First-principles data

- breaking of the silicon-silicon bond in SiF$_{3}$-SiH$_{2}$F (a molecular model of silicon) by the F⁻ ion in water, plus 3 explicit H2O, etchant conc. 1 M, proceeding associatively: ωB97M-V/SMD//B3LYP-D4 (remark: this method missed its lab check; no saddle was found, so a constrained structure stands in for it) electronic energy of the Si–F bond-forming first transition state with respect to the separated reactants -41.0 kJ mol⁻¹, electronic energy of the third transition state relative to the separated reactants (Si-Si breaks) -39.1 kJ/mol
- aqueous-phase Si–N bond cleavage by H2O in the silicon nitride model cluster SiF$_{3}$-NHSiH$_{3}$, associative reaction in pure water with 4 more waters included explicitly: ωB97M-V/SMD//B3LYP-D4 (remark: this method missed its lab check; no saddle was found, so a constrained structure stands in for it) electronic energy of the Si–O bond-forming first transition state with respect to the separated reactants -33.1 kJ mol⁻¹, E$_{el}$(TS4, Si–N cleavage) − E$_{el}$(separated reactants) -49.8 kJ mol⁻¹